Simulation summary

1. product complex (PC) for the ligand exchange NbHCl4(g) + AlH3(g) → NbH2Cl3(g) + AlH2Cl(g), multiplicity: singlet: r2SCAN-D4//ωB97X-D3(BJ) (remark: not checked against measurements) H_rel (298 K, separated reactants as zero) -158.6 kJ/mol
2. gas-phase adduct of TiHF3 with H2 preceding protonolysis to TiH2F2 and HF, multiplicity: singlet: PBE0-D3(BJ)//ωB97X-D3(BJ) (remark: not checked against measurements) H_rel (298 K, separated reactants as zero) 1.2 kJ/mol
3. reactant complex (RC) for YCl3 + HN(CH3)2 → Y(N(CH3)2)Cl2 + HCl (protolysis, gas phase), multiplicity: singlet: r2SCAN-D4//ωB97X-D3(BJ) (remark: not checked against measurements) H_rel (298 K, separated reactants as zero) -160.9 kJ/mol
4. reactant complex of the gas-phase ligand exchange Al(CH3CH(CH3)O)(CH3)2 + Ga(CH3)3 → Al(CH3)3 + Ga(CH3CH(CH3)O)(CH3)2, multiplicity: singlet: PBE0-D3(BJ)//ωB97X-D3(BJ) (remark: not checked against measurements) H_rel (298 K, separated reactants as zero) -59.1 kJ/mol
5. product complex of the gas-phase ligand exchange V(N(CH3)2)4 + AlH3 → VH(N(CH3)2)3 + AlH2(N(CH3)2), multiplicity: doublet: PW6B95-D3(BJ)//ωB97X-D3(BJ) (remark: not checked against measurements) H_rel (298 K, separated reactants as zero) -140.3 kJ/mol
6. intermediate species in the vapor-phase ligand exchange of TaH2I3 with BH3 producing TaH3I2 and BH2I, S = 0, new bonds formed and old bonds not yet broken: PBE0-D3(BJ)//ωB97X-D3(BJ) (remark: not checked against measurements) H_rel (298 K, separated reactants as zero) -119.0 kJ/mol
7. product complex of the gas-phase protolysis Pt(MeCp)(CH3)3 + CH3CH2OH → Pt(CH3CH2O)(CH3)3 + MeCpH, singlet; MeCpH: 1-methylcyclopentadiene: PW6B95-D3(BJ)//ωB97X-D3(BJ) (remark: not checked against measurements) H_rel (298 K, separated reactants as zero) 73.4 kJ/mol
8. RC for gas-phase oxidative addition of HF at Rh(Me-amd)(CO)2 (→ RhH(Me-amd)F(CO)2), singlet; Me-amd: N,N'-dimethylacetamidinate: PW6B95-D3(BJ)//ωB97X-D3(BJ) (remark: not checked against measurements) H_rel (298 K, separated reactants as zero) -36.4 kJ/mol
9. intermediate of the gas-phase ligand exchange Co(Me-amd)2 + BH3 → CoH(Me-amd) + BH2N(C(CH3)(NCH3))(CH3), quartet, with both the old and the new bonds; Me-amd: N,N'-dimethylacetamidinate: ωB97M-V//ωB97X-D3(BJ) (remark: not checked against measurements) H_rel (298 K, separated reactants as zero) -227.9 kJ/mol
10. intermediate in the gas-phase reaction MoOF4 + Si(OSiH3)3 → MoF4 + Si(O)(OSiH3)3, doublet, with both the old and the new bonds; second reactant: a molecular model of an E′ centre, which is a threefold Si with an unpaired electron; surface modeled: silica: r2SCAN-D4//ωB97X-D3(BJ) (remark: not checked against measurements) H_rel (298 K, separated reactants as zero) -247.3 kJ/mol
11. intermediate of the gas-phase silylation Ta((CH3)3CN)(N(CH3)2)3 + SiHCl3 → Ta((CH3)3CN)(N(CH3)2)2(SiCl3) + HN(CH3)2, spin multiplicity 1, reacting bonds limited to the existing Ta-N and the new H-N: ωB97M-V//ωB97X-D3(BJ) (remark: not checked against measurements) H_rel (298 K, separated reactants as zero) -12.9 kJ/mol
12. the product complex of the gas-phase protolysis Nb(N(CH3)2)5 + HI → Nb(N(CH3)2)4I + HN(CH3)2, singlet: PW6B95-D3(BJ)//ωB97X-D3(BJ) (remark: not checked against measurements) H_rel (298 K, separated reactants as zero) -153.2 kJ/mol
13. the product complex of the gas-phase protolysis MgCp2 + HCl → MgCpCl + CpH, singlet: PW6B95-D3(BJ)//ωB97X-D3(BJ) (remark: not checked against measurements) H_rel (298 K, separated reactants as zero) -77.4 kJ/mol
14. reactant complex of the gas-phase oxidative addition TaHCp2 + SiH4 → TaH2(SiH3)Cp2, on the triplet surface: PBE0-D3(BJ)//ωB97X-D3(BJ) (remark: not checked against measurements; strong spin-orbit coupling is left out) H_rel (298 K, separated reactants as zero) -10.8 kJ/mol
15. the reactant complex of the gas-phase protolysis CrO2Cl2 + HN(CH3)2 → CrO2(N(CH3)2)Cl + HCl, singlet: ωB97M-V//ωB97X-D3(BJ) (remark: not checked against measurements) H_rel (298 K, separated reactants as zero) -59.4 kJ/mol
16. MoO2Br2···HCOOH reactant complex on the gas-phase addition pathway to MoO(HCOO)(OH)Br2, multiplicity: singlet: ωB97M-V//ωB97X-D3(BJ) (remark: not checked against measurements) H_rel (298 K, separated reactants as zero) -45.6 kJ/mol
17. gas-phase adduct of Rh(OH)2F4 with H2O preceding protonolysis to Rh(OH)3F3 and HF, spin-3/2 state: r2SCAN-D4//ωB97X-D3(BJ) (remark: not checked against measurements) H_rel (298 K, separated reactants as zero) -31.8 kJ/mol
18. product complex (PC) for the ligand exchange VCl4(g) + Al(C2H5)3(g) → V(C2H5)Cl3(g) + Al(C2H5)2Cl(g), multiplicity: doublet: PW6B95-D3(BJ)//ωB97X-D3(BJ) (remark: not checked against measurements) H_rel (298 K, separated reactants as zero) -163.7 kJ/mol
19. the product complex of the gas-phase protolysis Rh(CH2CHCHCH2)Cp + HCl → Rh(CH2CHCHCH2)Cl + CpH, singlet: r2SCAN-D4//ωB97X-D3(BJ) (remark: not checked against measurements) H_rel (298 K, separated reactants as zero) -23.2 kJ/mol
20. product complex (PC) for the ligand exchange SiH2F2(g) + AlH3(g) → SiH3F(g) + AlH2F(g), multiplicity: singlet: ωB97M-V//ωB97X-D3(BJ) (remark: not checked against measurements) H_rel (298 K, separated reactants as zero) -89.8 kJ/mol
21. the reactant complex of the gas-phase oxidative addition RhCl3 + H2S → RhH(SH)Cl3, singlet: ωB97M-V//ωB97X-D3(BJ) (remark: not checked against measurements; a ground state's spin is unsure) H_rel (298 K, separated reactants as zero) -104.6 kJ/mol
22. the product complex of the gas-phase ligand exchange RuHCl3 + SiH4 → RuH2Cl2 + SiH3Cl, singlet: r2SCAN-D4//ωB97X-D3(BJ) (remark: not checked against measurements; a ground state's spin is unsure) H_rel (298 K, separated reactants as zero) -135.2 kJ/mol
23. the product complex of the gas-phase protolysis Sn(N(CH3)2)4 + HI → Sn(N(CH3)2)3I + HN(CH3)2, singlet: PW6B95-D3(BJ)//ωB97X-D3(BJ) (remark: not checked against measurements) H_rel (298 K, separated reactants as zero) -150.9 kJ/mol
24. product complex of the gas-phase ligand exchange TiH(N(CH3)2)2Cl + SiH4 → TiH2(N(CH3)2)2 + SiH3Cl, multiplicity: singlet: ωB97M-V//ωB97X-D3(BJ) (remark: not checked against measurements) H_rel (298 K, separated reactants as zero) 87.8 kJ/mol